Within r2SCAN on HSE06 geometries, C on B's site next to a vacancy of B in h-BN (space group P63/mmc) (at the measured lattice, charge -1, spin 1/2, about Cs symmetry, nucleus: B with 3 N at 1.40 to 1.49 Å, 3.75 Å from the atom with the most spin) is found to have an e²qQ/h for ¹¹B of 3.47 MHz and a spin density integrated over the atom's Voronoi cell of 0.010 electrons.